Simulation summary

Y2Ni2Sn (space group P4/mbm), (100) surface plane, 3.6 Å slab; DFT-PBEsol; density of states within about 0.2 eV of the Fermi level: 0.836 states/eV per atom
IrSn4 (space group Ccce), (010) surface, 5.7 Å film; hybrid DFT (HSE06) (remark: doubtful); density of states within about 0.2 eV of the Fermi level: 0.523 states/eV per atom
Ti2GaC (space group R3m), (11-20) surface plane, 9.1 Å slab; DFT (r2SCAN); density of states within about 0.2 eV of the Fermi level: 0.672 states/eV per atom
Sc5Co2 (space group C2/c), (001) surface plane, 15.8 Å slab; r²SCAN+rVV10; density of states within about 0.2 eV of the Fermi level: 1.025 states/eV per atom
BaPd5Ga2 (space group Immm); HSEsol; density of states within about 0.2 eV of the Fermi level: 0.234 states/eV per atom
Hf2Zr3Rh3 (space group Immm); DFT (r2SCAN); density of states within about 0.2 eV of the Fermi level: 0.835 states/eV per atom
HfTi2Al2 (space group P4/mbm), (100) surface plane, 3.7 Å slab; DFT-PBEsol; density of states within about 0.2 eV of the Fermi level: 1.277 states/eV per atom
W2Pt3Pd (space group Pmm2); DFT (LDA); density of states within about 0.2 eV of the Fermi level: 0.576 states/eV per atom
CsVSSe2 (space group P-1); SOGGA; density of states within about 0.2 eV of the Fermi level: 0.267 states/eV per atom; spin polarisation near the Fermi level: -18.02 %; largest spin moment on one atom: 0.863 μB
LaNiBN (space group P4/nmm), (100) surface plane, 7.4 Å slab; DFT (r2SCAN) (remark: doubtful); density of states within about 0.2 eV of the Fermi level: 0.464 states/eV per atom
Zr4IrGa (space group I422); DFT (r2SCAN); density of states within about 0.2 eV of the Fermi level: 0.822 states/eV per atom
TiAuAl (space group P-6m2), (11-20) surface plane, 4.3 Å slab; r²SCAN+SOC (remark: doubtful); density of states within about 0.2 eV of the Fermi level: 1.234 states/eV per atom
Ba2As (space group I4/mmm); HSEsol; density of states within about 0.2 eV of the Fermi level: 0.463 states/eV per atom
ScNbP (space group Pnma), (110) surface plane, 9.4 Å slab; DFT-PBEsol; density of states within about 0.2 eV of the Fermi level: 0.672 states/eV per atom
PtNiZn3 (space group C2/c); DFT-PBEsol; density of states within about 0.2 eV of the Fermi level: 0.302 states/eV per atom; shear modulus (Hill average): 55.16 GPa; Young's modulus (Hill average): 149.0 GPa; Poisson's ratio (Hill average): 0.350; longitudinal speed of sound in a polycrystal: 4.559 km/s; transverse speed of sound in a polycrystal: 2.188 km/s
Ta4MoCr (space group P4/mmm); r²SCAN+rVV10; density of states within about 0.2 eV of the Fermi level: 1.001 states/eV per atom